crystal, space group, case, theory, remark, result
ZnPtBi2O8, P2/m, -, optPBE-vdW, doubtful: it includes the strain energy of another functional's geometry, formation energy -0.97 eV per atom
Ca2GeO4, I4/mmm, P = 16 GPa, DD-RSH-CAM, -, calculated band gap 7.76 eV